Simulation summary

Formula; Space group; Method; Plasma frequency [eV]; Rms Fermi velocity [×10⁵ m/s]; Resistivity times mean free path [×10⁻¹⁶ Ω m²]; Lowest plasma frequency [eV]; Highest plasma frequency [eV]; Resistivity times mean free path along best axis [×10⁻¹⁶ Ω m²]
Ac2RhBr; #166; r2SCAN+rVV10; 2.04; 5.24; 64.4; 0.70; 2.45; 45.1
KZn3(CO3)4; R32; r2SCAN; 1.21; 1.44; 50.1; 0.76; 1.39; 39.7
Mg8PtAg2; C2/m; r2SCAN; 5.97; 8.99; 13.2; 5.22; 6.35; 12.0
LaRh2Sn2; #129; r2SCAN; 3.98; 4.63; 15.1; 2.42; 4.56; 11.5